DFT results

Q: What does DFT-PBEsol give for CrTiCP (Pm)?
A: The volume per atom is 11.2 A^3/atom.

Q: What does DFT-PBE give for Ru₇Pt (Im-3m) (remark: doubtful)?
A: The density of states N(E) averaged over approximately EF ± 0.2 eV is 1.619 states/eV per atom.

Task: estimate the MACE-MPA-0 (machine-learned potential) result for Zn2HfGeO6 (R3).
Answer: volume per atom 10.9 A^3/atom

Task: estimate the DFT-PBE result for Sn₃GeO₈ (Cmmm).
Answer: formation enthalpy -1.61 eV/atom